First-principles data

Compound, Symmetry, Case, Functional, Remark, Isotropic hyperfine coupling constant of ¹⁷⁷Hf [MHz], Dipolar ¹⁷⁷Hf hyperfine coupling constant T (A∥ = a_iso + 2T) [MHz]
monoclinic HfO2, P21/c, "Al on Hf's site next to N on O's site, charge -1, spin 1/2, on the O site with 3 Hf at a mean 2.08 Å, about C1 symmetry, nucleus: Hf with 6 O at 2.04 to 2.27 Å and 1 N at 2.20 Å, 2.2 Å from the atom with the most spin", hybrid DFT (HSE06), this charge is never the stable one; the isotropic part lacks core polarization, -23.9, -0.73